{"formula": "vacuum-separated Hf₀.₅Zr₀.₅O₂ (011) slab containing 8 cation planes and constructed from the non-centrosymmetric orthorhombic structure (space group Pca2_1)", "case": "polar axis c, Hf and Zr in alternate planes, 1×2 cell, with 3 × (F⁻ added on the positive face and O replaced by F on the negative face) per 75 Å² cell", "xc": "one-shot HSE06 on r2SCAN+rVV10 orbitals and geometries", "remark": "not checked against measurements; the k-mesh can miss a band edge", "ionization potential E_vac − E_VBM at the positively polarized surface [eV]": 7.60, "IP on the negative side of the polarization [eV]": 7.61, "χ (P⁺ surface) [eV]": 2.42, "electron affinity χ of the negatively poled surface [eV]": 2.43, "computed band gap Eg (counting any surface states) [eV]": 5.18}
{"formula": "vacuum-separated HfO₂ (111) slab containing 4 cation planes and constructed from the non-centrosymmetric orthorhombic structure (space group Pca2_1)", "case": "polar axis c, with 1 × (OH⁻ added on the positive face and H⁺ added on the negative face) per 45 Å² cell", "xc": "one-shot HSE06 on r2SCAN+rVV10 orbitals and geometries", "remark": "not checked against measurements; sensitive to the arrangement of H; the k-mesh can miss a band edge", "ionization potential E_vac − E_VBM at the positively polarized surface [eV]": 7.28, "IP on the negative side of the polarization [eV]": 6.86, "χ (P⁺ surface) [eV]": 1.60, "electron affinity χ of the negatively poled surface [eV]": 1.17, "computed band gap Eg (counting any surface states) [eV]": 5.69}
{"formula": "vacuum-separated ZrO₂ (001) slab containing 6 cation layers and constructed from the monoclinic structure (space group P21/c)", "case": "with 1 HCl taken up on each face per 27 Å² cell", "xc": "HSE06 on r2SCAN+rVV10 geometries", "remark": "not checked against measurements; sensitive to the arrangement of H; the k-mesh can miss a band edge", "depth of the valence band maximum below the higher of the two surface vacuum levels [eV]": 8.02, "ionisation potential referenced to the lower of the two faces' vacuum levels [eV]": 7.99, "E_vac − E_CBM at the surface with the higher vacuum level [eV]": 3.07, "electron affinity Eea of the termination with the lower vacuum energy [eV]": 3.03, "computed band gap Eg (counting any surface states) [eV]": 4.95}
{"formula": "freestanding (110)-oriented rutile TiO₂ (P42/mnm) film 4 cation layers thick", "case": "at -2% biaxial strain, bare", "xc": "HSE06 on r2SCAN+rVV10 geometries", "remark": "not checked against measurements; the k-mesh can miss a band edge", "two-surface average ionization energy (IE) [eV]": 8.65, "electron affinity χ (two-surface average) [eV]": 4.91, "computed band gap Eg (counting any surface states) [eV]": 3.74}